Computed values

Within HSE12, trigonal Ga2Pt2Rh [P-3m1] is found to have a mean density of states in a window of roughly ±0.2 eV centred on EF of 0.142 states/eV per atom.
A neutral molybdenum antisite on the cobalt site (Mo(Co)) (site 2 of 2) in hexagonal AlCo6Mo [P-6m2] (24-atom simulation cell) was studied in HSE06, where its mean density of states in a window of roughly ±0.4 eV centred on EF equals 0.358 states/eV per atom, its spin polarization ratio near the Fermi energy equals 4.18 %, its total spin magnetic moment of the cell equals 24.51 μB and its largest single-site spin moment (m_max) equals 1.815 μB.